crystal & symmetry & case & theory & remark & result \\
\hline
gallium monoarsenide & - & defect pair of a substitutional B impurity at the Ga site and a vacant As site, M$_{tot}$ = 0 μ_B at q = +3, M$_{tot}$ = 1 μ_B at q = +2 & r²SCAN & one charge is never the lowest (negative U); such barriers missed their lab check, and real ones can be far lower & classical hole capture barrier at charge +2 from the configuration coordinate diagram 0.06 eV \\
Hdmap adsorbed on Al/Cu-terminated θ-CuAl2(101) & - & Hdmap: 1-dimethylamino-2-propanol & rev-vdW-DF2 & - & shortest O-Al distance (adsorbate O, surface Al) 2.02 Å; shortest N-Al distance (adsorbate N, surface Al) 2.20 Å; largest C-C bond length inside the adsorbate 1.52 Å; d_C–O of the adsorbed species 1.46 Å; d_C–N of the adsorbed species 1.48 Å \\
extra Ir atom in phosphosilicate glass with one P to eight Si & - & cell average, taking the minimum-energy configuration from each cell & r2SCAN+rVV10 on r2SCAN geometries & not checked against measurements; the glass is a bond-switching model; inside a band & (3+/2+) level relative to the valence band maximum -0.54 eV \\
wurtzite (B4) ZnO with a bare (10-10) surface & - & surface Zn atom (bonded to H and 3 O; 0.1 Å above the adsorbate-free surface's top heavy atom) beside reacted Si2H6 (split into H4Si2 (on O and Zn) and 2 × H (on Zn)), coverage 0.75 × 10¹⁴ cm⁻² & r2SCAN+rVV10 & other products may be lower & Zn–H bond length 1.66 Å; distance from Zn to its nearest bonded O neighbour 1.94 Å; Zn-O bond length (max) 2.15 Å \\
β-Ga2O3 & C2/m & Pt on Ga's site, charge 0, spin 1/2, on the Ga site with 6 O at a mean 2.00 Å, about C1 symmetry, nucleus: Ga with 6 O at 1.93 to 2.13 Å, 3.13 Å from the atom with the most spin & DD-PBE0 on HSE06 geometries & the isotropic part lacks core polarization & gallium-69 contact hyperfine constant -16.6 MHz; Ga-69 dipolar hyperfine constant A$_{dip}$ (A∥ = A$_{iso}$ + 2A_dip) 0.22 MHz \\
W at the coincidence-type interphase boundary between (111)-oriented Cu and (0001)-oriented, Ta-terminated trigonal Ta$_2$N & - & area per solute 0.72 nm², supercell with 13:9 surface cells, rotation angle 13.9°, in-plane strains in Ta$_2$N of -1.2% and -1.2% & RPBE & not checked against measurements; an idealized interface, with no sites tried inside the Ta2N & lowest segregation energy, referenced to a substitutional site in bulk Cu (negative values favour segregation) -1.12 eV \\
amorphous Si3N4 with 4.3 F and 4.3 NH per nm² & - & etch step (*N)2(*NH)SiF + HF(g) + HF(g) → (*N)(*NH)SiF2 + *NH + HF(g) (HF breaking the Si-N back bond (to *N), with a second HF as the proton's relay), at the Si that starts bonded to F at 1.59, N at 1.69, N at 1.80 and N at 1.84 Å, whose 1.80 Å bond breaks, 1.16 nm² cell & r2SCAN+rVV10 & not checked against measurements; a ligand bridges two atoms, which the equation doesn't show; its edge-sharing tetrahedra may be unusually reactive; one patch of a glass that a learned potential made; one site of one small amorphous model; the surface is metastable, as it has a lower form & ΔE$_{rxn}$ with reactants and products at infinite separation -0.38 eV \\
adsorbate-free W(110) surface & - & ordered monolayer of the phosphonic acid C18H39O3P (R-PO(OH)2 → RPO3H* + ½ H2, R = octadecyl), Γ = 3.54 molecules nm⁻², 1/cell & BEEF-vdW on rev-vdW-DF2 geometries & this kind of calculation missed its lab check; such changes were mostly too negative & ΔWF upon coating -2.06 eV \\
a-InGaZnO (In:Ga:Zn = 3:1:1) & - & H atom (neighbours Ga at 1.58 Å (which has 3 O), In at 2.23 Å (4 O); nearest O at 2.29 and 2.47 Å) at an O vacancy with one H 3.0 Å away (charge 0; as H on metal; the missing O was bonded to 2 In, 1 Ga and 1 Zn; the metals nearest to the vacant site are In at 2.0 Å, In at 2.1 Å, In at 2.5 Å, Zn at 2.6 Å and Ga at 3.2 Å) & HSE06 on r2SCAN geometries & a learned potential made the glass; this form is never the stable one in HSE06 & s-orbital spin population in the atom's PAW sphere 0.011 electrons \\
Ge(100)-(2×1), with one OH and one H on each dimer, and every OH on the same side of the row & - & reaction O-H* + Zr(NMe2)4 → O-Zr(NMe2)3* + HNMe2 (first ligand exchange), 1.28 nm² cell & HSE06-D3(BJ)//r2SCAN+rVV10 & not checked against measurements & adsorption energy of the reactant before it reacts (negative values mean binding) -1.36 eV; energy of the separated products relative to the separated reactants -1.44 eV; energy change from the separated reactants to the separated products, at the energetically preferred site found -1.63 eV; energy change from separated reactants to products still adsorbed on the surface -2.32 eV; desorption energy E$_{des}$ (gaseous product) 0.88 eV \\
a-InGaZnO (In:Ga:Zn = 2:2:1) & - & O atom (neighbours Ga at 1.95 Å (which has 5 O), Zn at 2.09 Å (5 O), In at 2.11 Å (5 O), In at 2.15 Å (6 O)), no defects, quench #6, broadening = 1 eV, energy calibrated to expt. ZnO peak & LAK with a full core hole on r2SCAN geometries & such values missed their lab check; a learned potential made the glass & X-ray absorption onset E$_{onset}$ at the O K edge (0.25 Mb criterion) 532.29 eV; normalized first moment of the O K-edge XAS spectrum over 528–548 eV 538.61 eV; photon energy of the 1st of 2 absorption maxima at the oxygen K edge 535.5 eV; O K-edge absorption peak energy (2nd of 2 peaks) 539.7 eV \\
amorphous HfO$_2$/amorphous In$_3$GaZn$_2$O$_8$ heterostructure & - & O atom (bonded to 1 Ga at 1.97 Å and 2 Hf at 2.09 to 2.16 Å; 2.5 Å from the defect's centre; 0.6 Å into the amorphous HfO2 from the interface) at an O vacancy (charge 0; 0.5 Å into the amorphous In3GaZn2O8 from the interface) in a stack & PBEsol ΔSCF on HSE06 geometries & atoms' shifts narrowly missed their lab check; one small model of the interface & ΔE$_B$(O 1s) relative to the same atom in the defect-free system -0.17 eV; O 1s chemical shift due to initial-state effects, relative to the same atom in the defect-free system 0.08 eV; final-state relaxation contribution to the O 1s BE shift vs. the same atom with no defect -0.25 eV \\